DFT results

| compound | space group | case | method | remark | result |
|---|---|---|---|---|---|
| BaPtGe | P2_13, no. 198 | - | r²SCAN, for the best-conducting or the mean polarisation | above a zero of ε1 at 0.48 eV that is too damped to count | lowest plasmon energy ħω_p (highest-conductivity or averaged polarization) 10.69 eV |
| (21-31)-oriented BaRh3Ga2 surface | P6/mmm, no. 191 | - | r2SCAN | - | surface energy γ 1.42 J m⁻² |
| (012)-oriented ZrGe4O10 surface | P-1, no. 2 | - | r2SCAN | - | surface energy γ 1.16 J m⁻² |
| Ni4(PO4)3 | I-42d, no. 122 | - | r²SCAN+U | the magnetic order is undecided | net magnetization 0.37 Bohr magnetons per atom |
| La2MgIrO6 | P2_1/c, no. 14 | - | r²SCAN with the gap of HSE06, with independent particles | - | optical constant k of the film at 193 nm 0.20; index of refraction of the film at 193 nm 2.71 |
| Rh3In2S2 | R-3m, no. 166 | - | r²SCAN+rVV10 | - | ωp (E ∥ a) 3.11 eV; ωp,b 3.11 eV; plasma frequency ωp along c 3.08 eV; largest plasma energy ħω_p along any direction 3.11 eV |
| ZrNF | P2_1/c, no. 14 | - | r2SCAN | - | compression modulus 162 GPa |
| DyTiSbO6 | P312, no. 149 | - | r²SCAN0 | - | formation energy from the elements -2.89 eV per atom |
| hexagonal YGaO3 | P6_3cm, no. 185 | - | at 0 K, r²SCAN | - | max. clamped EO coefficient rij 0.61 pm/V; max. n³r^S/ε (ε parallel to the field) 0.41 pm/V; constant-strain EO figure of merit n³r in the most favorable direction 4.71 pm/V |
| La3HfO | Pm-3m | - | r²SCAN+rVV10 | - | ρ 7.87 g/cc; formation energy with respect to competing phases 129 meV/atom; E_coh per atom 5.57 eV per atom; total DOS at the Fermi energy 0.86 per eV per atom |
| HgGa4Sb4Te | Cm, no. 8 | - | r²SCAN+rVV10 | - | G-modulus 29 GPa; Young's modulus (Y) 73 GPa |
| CdGaON | Pmn2_1, no. 31 | temperature: 300, mass of: Ga, mass: 46.4 | Boltzmann equation in r²SCAN, with Ga's mass set to 46.4 | - | r2SCAN Boltzmann-transport lattice thermal conductivity κ_lat at 300 K, averaged over x, y and z, with the mass of one element artificially changed 21.23 W/(m·K); r2SCAN Boltzmann-transport lattice thermal conductivity κl along the best-conducting direction at 300 K after mass substitution on one element 28.10 W/(m·K); κ_lat along the lowest-conductivity axis (T = 300 K, BTE, r²SCAN, mass of one atomic species changed) 15.60 W/(m·K); κ_lat anisotropy ratio (max/min) at 300 K from the r2SCAN phonon BTE with mass substitution on a single element 1.80; orientationally averaged lattice thermal conductivity κl at 300 K with monoisotopic elements and mass substitution on one species (Peierls–Boltzmann equation, r2SCAN) 22.14 W/(m·K); mean relative phonon linewidth at 300 K (BTE, r2SCAN, one element's mass changed) 0.92 % |
| Sr2Rh7P6 | P-42_1m, no. 113 | - | Meep, on r²SCAN+rVV10 | - | ER of the wire-grid polarizer (WGP) at 365 nm 24.2 dB; TM transmittance of the wire-grid polarizer at 365 nm 65 % |
| (10-10)-oriented DyZn5 surface | P6/mmm, no. 191 | - | r2SCAN | - | surface energy γ 1.35 J m⁻² |
| Zr3NbC4 | R-3m, no. 166 | - | r2SCAN | - | formation energy from the elements -0.92 eV per atom |
| (114)-oriented Fe7Ga surface | I4/mmm, no. 139 | - | r2SCAN | - | surface energy γ 2.30 J m⁻² |